First-principles data

monoclinic Y5Pt2 [C2/c, no. 15]
functional: r²SCAN
formation energy: -0.86 eV per atom

orthorhombic Rb2PdS2 [Immm, no. 71]
functional: r²SCAN+rVV10
formation energy: -1.07 eV per atom

monoclinic Sr3CaPa2N6 [C2/m, no. 12]
functional: r²SCAN
formation energy: -1.51 eV per atom

monoclinic RbFe2AuI8 [C2/m, no. 12]
functional: r²SCAN+U+rVV10
formation energy: -0.41 eV per atom

orthorhombic ScRuIrIn [Pmmm, no. 47]
functional: r²SCAN
formation energy: -0.56 eV per atom

orthorhombic Ti6NbRu5 [Immm, no. 71]
functional: r²SCAN
formation energy: -0.65 eV per atom

monoclinic Sc2Ni3Al9 [C2/c, no. 15]
functional: r²SCAN
formation energy: -0.59 eV per atom

orthorhombic AgScSnS3 [Pnma, no. 62]
functional: r²SCAN
formation energy: -1.05 eV per atom

triclinic BiNbF10 [P-1, no. 2]
functional: r²SCAN+rVV10
formation energy: -2.66 eV per atom

monoclinic AgZnBr3 [C2/m, no. 12]
functional: r²SCAN+rVV10
formation energy: -0.75 eV per atom

CuP3O9 [Cc]
functional: r²SCAN
formation energy: -1.92 eV per atom

monoclinic Zr5Ge2 [C2/c, no. 15]
functional: r²SCAN
formation energy: -0.58 eV per atom